First-principles data

Formula, Symmetry, Case, Functional, Remark, Result
"short-circuited metal-insulator-metal stack (metal: Al(111), insulator: wurtzite Al₀.₆₇Sc₀.₃₃N(0001))", -, "8 cation planes thick, ordered alloy with zigzag chains of the rarer cation, fcc Al strained to fit the film, abrupt single-domain model, with 2/3 N added for each outermost cation at its top interface, polarized toward the top interface", r²SCAN+rVV10, not checked against measurements, mean out-of-plane polar cation–anion off-centring in the bulk material 0.50 Å
gaseous Zn(OAc)2, -, name: bis(acetato)zinc, ωB97X-D3(BJ), -, zero-point energy 2.807 eV
RP-structured Sr₃Zr₂O₇, -, "(001) film at 0% biaxial strain, space group Cmc21, the ideal Ruddlesden-Popper cell's axes a ≤ b", r²SCAN+rVV10, this method missed its lab check; r2SCAN+rVV10 missed a lab check of how strain shifts anatase's soft mode, frequency of the a-polarised soft phonon 134 cm-1; soft phonon frequency for polarization along b 134 cm-1; soft-mode frequency along the c axis 158 cm-1; soft-mode dielectric strength normalised to the sum over all polar phonons (E ∥ a) 0.21; relative weight of the soft mode in the phonon part of the permittivity (E ∥ b) 0.21; c-axis soft-mode contribution normalized to the c-axis ionic dielectric constant 0.14
the gas-phase abstraction RhCl(PF3)2 + CH3 → Rh(PF3)2 + CH3Cl, -, -, r²SCAN-D4//ωB97X-D3(BJ), the same calculation in ωB97M-V missed its lab check on activation energies; the saddle lies below the separated products, doublet TS enthalpy relative to isolated reactants (T = 298 K) 22.6 kJ mol⁻¹
bare Ru(0001) surface, -, "B atom (bonded to 3 Cl, and to 3 Ru of the surface) of intact adsorbed BCl3, 0.99 nm⁻² coverage", PBEsol ΔSCF on r²SCAN+rVV10 geometries, "not checked against measurements; at best metastable, as a reacted form is lower", "B 1s CLS relative to B coordinated to 3 Cl in an isolated BCl₃ molecule, with the pre-adsorption surface work function added -2.86 eV"
gas-phase dissociation C2H5Cl⁻ (in loosely held pieces) → CH2ClCH2⁻ (as loosely held pieces) + H, -, parent molecule: chloroethane, ωB97M-V//ωB97X-D3(BJ), not checked against measurements, 0 K dissociation energy 1.51 eV
CH3O adsorbed on Mo(111), -, -, RPBE//rev-vdW-DF2, the same calculation in rev-vdW-DF2 missed its lab check, "formation energy E_f with respect to gaseous CH₄, H₂O and H₂ 0.44 eV"
Si₂₇C₁₈O₄₅H₅₄ model of organosilicate glass (SiCOH) with a methyl-to-silicon ratio of 2:3, -, "reaction Si-CH3 + H2 → Si-H + CH4 of one molecule with one Si-CH3 bond, bond with the minimum transition-state energy among those sampled", PBE0-D3(BJ) on r²SCAN+rVV10 geometries, "barely checked against measurements; the glass is a bond-switching model; probably about 0.2 eV too low, to judge by coupled cluster on molecules", activation energy relative to the molecule's lowest-energy state next to the bond 2.88 eV
Ag_6 cluster on the clean ZrN(100) surface, -, lowest-energy non-flat-lying structure, r²SCAN+rVV10, -, "minimum Ag-Ag interatomic distance in the cluster 2.69 Å; shortest interatomic distance to N in the surface 2.38 Å; net atomic charge summed over the cluster, Bader method -1.43 e; sum of the Hirshfeld spin moments of the cluster atoms 0.0 μB; cluster/support interaction energy with the isolated cluster kept at its adsorbed geometry (positive for attraction) 5.48 eV"
trigonal tantalum hemicarbide, "P-3m1, no. 164", diffusion of interstitial Al, r²SCAN, not checked against measurements, "migration energy in the (001) plane 3.53 eV; E_m (3D), upper bound 4.22 eV; formation energy of the highest transition state for Al migration, referenced to bulk Al 9.13 eV"
zincblende boron arsenide, -, "Ni at an interstitial site, Δμ_i = 0 for all elements, relative to the elemental phases", r²SCAN with HSE06 band edges, a lower state may be missing; not checked against measurements, defect formation energy E^f for a mid-gap Fermi level 2.67 eV; most stable charge state with the Fermi level at midgap 0.00 e
gaseous MoCl2(PMe3)2, -, name: dichlorobis(trimethylphosphine)molybdenum, PBE0-D3(BJ)//ωB97X-D3(BJ), not checked against measurements; a ground state's spin is unsure, vertical ionization energy 6.62 eV; adiabatic ionization energy 5.83 eV; vertical electron affinity EA_v 0.30 eV; EA (adiabatic) 0.58 eV; vertical detachment energy (VDE) of the anion 1.04 eV